Computed values

alpha-quartz SiO2, defect pair of a substitutional B impurity at the Si site and a substitutional P impurity at the Si site, charge -1, spin 1/2, about C1 symmetry, nucleus: O with 1 B at 1.46 Å and 1 Si at 1.59 Å, 3.82 Å from the atom with the most spin | PBEsol on HSE06 geometries (remark: this charge is never the stable one) | ¹⁷O isotropic hyperfine coupling constant -7.06 MHz | axial component of the ¹⁷O hyperfine tensor, (A∥ − A_iso)/2 -2.70 MHz | quadrupolar coupling constant χ of oxygen-17 -5.59 MHz | net spin within the atom's Voronoi cell 0.016 electrons
monoclinic HfO2 (space group P21/c), La on Hf's site next to a vacancy of O, charge -2, spin 1/2, on the O site with 3 Hf at a mean 2.08 Å, about C1 symmetry, nucleus: O with 4 Hf at 2.15 to 2.31 Å, 3.96 Å from the atom with the most spin | PBEsol on HSE06 geometries | ¹⁷O isotropic hyperfine coupling constant -5.68 MHz | axial component of the ¹⁷O hyperfine tensor, (A∥ − A_iso)/2 -1.61 MHz | quadrupolar coupling constant χ of oxygen-17 -0.80 MHz | net spin within the atom's Voronoi cell 0.022 electrons
corundum (Al2O3), interstitial O, charge -1, spin 1/2, about C2 symmetry, nucleus: O with 3 Al at 1.84 to 1.99 Å and 1 O at 1.86 Å, part of the defect and with the most spin, mean of 2 alike | HSE06 hybrid DFT (remark: this charge is never the stable one) | ¹⁷O isotropic hyperfine coupling constant -60.3 MHz | axial component of the ¹⁷O hyperfine tensor, (A∥ − A_iso)/2 -83.8 MHz | quadrupolar coupling constant χ of oxygen-17 -5.86 MHz | quadrupole asymmetry parameter 0.53 | net spin within the atom's Voronoi cell 0.468 electrons | net s-electron spin within the atom's projector augmented-wave sphere 0.010 electrons
beta-Ga2O3 (space group C2/m, no. 12), defect pair of a substitutional N impurity at the O site and an O vacancy, charge 0, spin 1/2, on the O site with 3 Ga at a mean 1.91 Å and the O site with 4 Ga at a mean 2.01 Å, about Cs symmetry, nucleus: O with 3 Ga at 1.84 to 1.95 Å, 3.25 Å from the atom with the most spin, mean of 2 alike | HSE06 hybrid DFT (remark: this charge is never the stable one) | ¹⁷O isotropic hyperfine coupling constant -13.2 MHz | axial component of the ¹⁷O hyperfine tensor, (A∥ − A_iso)/2 -1.87 MHz | quadrupolar coupling constant χ of oxygen-17 4.93 MHz | quadrupole asymmetry parameter 0.41 | net spin within the atom's Voronoi cell 0.022 electrons | net s-electron spin within the atom's projector augmented-wave sphere 0.002 electrons
wurtzite ZnO, oxygen–zinc divacancy, charge +1, spin 1/2, about C1 symmetry, nucleus: O with 3 Zn at 1.89 to 1.90 Å, 3.5 Å from the atom with the most spin | DD-PBE0 on HSE06 geometries | ¹⁷O isotropic hyperfine coupling constant -3.63 MHz | axial component of the ¹⁷O hyperfine tensor, (A∥ − A_iso)/2 -3.97 MHz | quadrupolar coupling constant χ of oxygen-17 3.19 MHz | net spin within the atom's Voronoi cell 0.022 electrons
HfZrO4 (space group Pc, no. 7), substitutional N impurity at the O site, polar orthorhombic phase, Hf and Zr in alternate (001) planes, charge +2, spin 1/2, on the O site with 2 Hf and 1 Zr at a mean 2.11 Å, about C1 symmetry, nucleus: O with 2 Zr at 2.05 to 2.16 Å and 1 Hf at 2.10 Å, 2.57 Å from the atom with the most spin | PBEsol on HSE06 geometries | ¹⁷O isotropic hyperfine coupling constant -8.52 MHz | axial component of the ¹⁷O hyperfine tensor, (A∥ − A_iso)/2 -7.23 MHz | quadrupolar coupling constant χ of oxygen-17 1.41 MHz | net spin within the atom's Voronoi cell 0.046 electrons